First-principles data

Calculations on tetragonal P42/nmc HfO₂ with Y substituting 12.5% of the cation sites and charge-compensating vacancies on 3.12% of the O sites (epitaxially strained to the (001) plane of the polar phase at +2% biaxial strain, in its own lowest-energy orientation, single Hf₂₈Y₄O₆₂ SQS) with HSE06 on r2SCAN+rVV10 geometries (remark: not checked against measurements; the tetragonal cell is distorted, and is tetragonal only on average) yield a highest occupied electronic level measured from that of the polar Pca2_1 film, with energies lined up at the anions of 0.04 eV and a conduction-band offset relative to the polar Pca21 film (anion-aligned) of 0.52 eV. With RPBE + harmonic transition-state theory on rescaled r2SCAN geometries and vibrations, we obtain for Pᵢ migration in titanium disilicide (Cmcm, #63) (kick-out configuration with P in place of Si at the energy minimum, transport along the fastest axis [001]) (remark: not checked against measurements; the lowest interstitial has a host atom off its site, which may take a high barrier to reach; in the undisturbed crystal it would dissolve less, bind to vacancies more strongly and perhaps move faster; one saddle of the network is mostly a move of host atoms, with an assumed prefactor; a lower path may have been missed; most of the impurity would be trapped at vacancies, so a measured diffusivity would be lower; reaching this path from the most stable site may cost more) a log10 of the diffusion coefficient in m²/s at 100 °C of -17.3, a log10 of the diffusion coefficient in m²/s at 400 °C of -12.9, a log10 of the diffusion coefficient in m²/s at 800 °C of -10.9, a diffusion Ea (local Arrhenius slope, 400 °C) of 0.73 eV and a log₁₀ of the diffusivity prefactor in m²/s at 400 °C of -7.5. With HSE06 on r2SCAN geometries, we obtain for an O atom (bonded to 2 Ga and 1 Zn at 1.83 to 2.00 Å) in amorphous In-Ga-Zn oxide (In:Ga:Zn = 1:3:2) (defect-free, quenched sample 8) (remark: such values missed their lab check; a learned potential made the glass) a ¹⁷O NMR quadrupolar coupling parameter C_Q of -4.39 MHz. With r2SCAN, we obtain for an O atom (bonded to 3 In and 1 Zn at 1.93 to 2.20 Å) in amorphous In-Zn mixed oxide with a molar In-to-Zn ratio of 2:1 (pristine structure from quench run 3) (remark: such values missed their lab check; a learned potential made the glass) a ¹⁷O NMR quadrupolar coupling parameter C_Q of -2.85 MHz and an asymmetry parameter η of the electric field gradient tensor of 0.61. Calculations on an ordered monolayer of the thiol C18H38S (R-SH → RS* + H*, R = octadecyl, H* on a surface anion) on bare rutile GeO₂(110) (3.74 × 10¹⁴ molecules/cm², 2 per cell) with r2SCAN+rVV10 on rev-vdW-DF2 geometries (remark: not checked against measurements; sensitive to the slab's thickness) yield a reaction energy per molecule relative to the uncoated surface and gas-phase molecules (negative = favorable) of -2.92 eV. With r2SCAN + a Boltzmann size-effect model, we obtain for Ca2Pt2Cd (Immm) ((110) top surface, current along [1-11], single crystal with fully diffuse surfaces) (remark: not checked against measurements; its bulk resistivity comes from a calculation that missed its lab check) a ρ(295 K) of a square wire, w = h = 5 nm of 52.2 micro-ohm cm, a ρ(295 K) of a square wire, w = h = 10 nm of 31.8 micro-ohm cm and a ρ(295 K) of a square wire, w = h = 20 nm of 21.6 micro-ohm cm. With r2SCAN, we obtain for a Ga atom (neighbours O at 1.84, 1.85, 1.85 and 1.86 Å; nearest metal Ga at 2.98 Å) in amorphous 3:2:1 indium-gallium-zinc oxide (pristine structure from quench run 4) (remark: not checked against measurements; a learned potential made the glass) a Ga 1s binding energy shift in the initial-state approximation, relative to the Ga mean in the pristine film of -0.22 eV. With RPBE on r2SCAN geometries, we obtain for vacancy-assisted Be migration in titanium monosilicide (Pnma, #62) (on the Si site, paired with a V_Si, axes b < c < a) (remark: not checked against measurements) a binding energy of the solute–vacancy pair (positive values mean binding) of -0.07 eV. Calculations on the decomposition of surface-bound H₂O to surface-bound OH and H on Mo(110) with 8.9 coadsorbed Cl atoms per nm² (1.12 nm² surface supercell) with harmonic transition-state theory on rev-vdW-DF2 (remark: this method missed its lab check on clean surfaces' barriers; the barrier may be too high, as the path starts above the reactants' lowest state; the layer rearranges into a higher form than its reference, and a lower one may exist) yield a decadic logarithm of the forward rate coefficient in s⁻¹ at 200 °C of 0.7, a decadic logarithm of the forward rate coefficient in s⁻¹ at 300 °C of 2.3, a decadic logarithm of the forward rate coefficient in s⁻¹ at 400 °C of 3.4 and a log10 γ (reaction probability per gas-phase collision with the surface, no blocking by the layer, 300 °C) of -9.8. With r2SCAN, we obtain for InP (P63mc) (wurtzite structure, in tension along [2-1-10], other stresses relaxed) a true axial stress σt under 28.1% tensile strain of 10.9 GPa. Calculations on Ge,Sn-codoped polar orthorhombic ZrO₂ (Pca2₁) with 3.12% Ge and 3.12% Sn on the cation sites (unstressed, disorder represented by a single Zr₃₀GeSnO₆₄ quasirandom cell) with r2SCAN+rVV10 yield an average Born effective charge of Ge of 4.45 e, an average Born effective charge of Zr of 5.36 e, an average Born effective charge of Sn of 4.59 e and an average Born effective charge of O of -2.65 e. With RPBE//r2SCAN+rVV10, we obtain for the etch step Br2(g) → 2 Br (near the surface, with no covalent bond to it), with none of the surface's bonds parted (the first reaction of Br2 near the Si-Si back bond of (*Si)3SiCl) on (111) surface of silicon with one Cl atop every top-layer Si atom (surface unit cell of 1.15 nm²) (remark: not checked against measurements) an adsorption energy before reaction (negative if bound) of 0.12 eV. Calculations on the reaction CH3(g) + H* → CH4(g) (abstraction by a radical) at a surface Ge atom on hydrogen-covered germanium (110) surface (surface cell area 1.36 nm²) with r2SCAN+rVV10 yield a ZPE(adsorbed state before reaction) − ZPE(separated reactants) of 0.03 eV and a ZPE contribution to the overall reaction energy, with reactants and products both at infinite separation of 0.20 eV. Calculations on a C atom (bonded to 3 H and C; one of 6 alike) of intact adsorbed Mo(NtBu)2(NMe2)2 on amorphous Al2O3 with 7.2 OH per nm² (coverage 0.45 per nm²) with r2SCAN on r2SCAN+rVV10 geometries (remark: one small patch, and a learned potential made the glass; the surface is metastable, as it has a lower form; at best metastable, as a reacted form is lower; a bond of the surface opens) yield a C Bader charge (ground state) of 0.02 e, a final-state Bader charge of C, including the core-hole charge of -1.09 e, an adsorbate Bader electron gain in the core-hole state (overstates charge transfer) of 0.07 and a spread of the C 1s initial-state shifts across like atoms (highest minus lowest) of 0.52 eV. Calculations on a C atom (bonded to H and 2 C, and to Ir of the surface; C-C 1.48 to 1.51 Å, C-surface Ir 2.10 Å; one of 2 alike) of intact adsorbed (1,3-cyclohexadiene)(methylcyclopentadienyl)iridium on clean Ir(111) (surface concentration Γ = 0.98 nm⁻²) with PBEsol ΔSCF on r2SCAN+rVV10 geometries (remark: its lab check passed, but had no case like this; partly dissociated, with a bond stretched by over 18%) yield a C 1s BE (vs. EF, one-point calibration to experiment) of 283.76 eV. Calculations on the N-N pair (N(O)–N(O)) in zircon (ZrSiO₄) (charge +1, spin 1/2, about C1 symmetry, nucleus: N with 1 N at 1.36 Å, 1 Si at 1.77 Å and 2 Zr at 2.25 to 2.43 Å, part of the defect, 1.36 Å from the atom with the most spin) with DD-PBE0 on HSE06 geometries (remark: a lower, rearranged state exists) yield an isotropic part of the nitrogen-14 hyperfine tensor of 12.6 MHz, a nitrogen-14 anisotropic hyperfine parameter (A∥ − a)/2 of 12.8 MHz, an e²Qq/h (¹⁴N) of 4.10 MHz and a N↑ − N↓ in the atom's Voronoi cell of 0.242 electrons.